Computed values

* thiospinel CuTi2S4, -1% (001) biaxial strain: r²SCAN (remark: doubtful) density of states within about 0.4 eV of the Fermi level 0.451 states/eV per atom
* MnFeNi2 (P4/mmm, No. 123), -2% (001) biaxial strain: GGA-PBE density of states within about 0.4 eV of the Fermi level 0.887 states/eV per atom, largest spin moment on one atom 3.075 μB